Formula, Case, Method, Remark, Thermodynamically stable charge state for all Fermi levels in the gap of amorphous In2O3 [e]
O vacancy with added Cl near the amorphous HfO2/amorphous In2O3 interface, "depth in a-In2O3 = 1.3 Å, relative to interface 1", HISS, one site in one model; shallow levels aren't counted, 1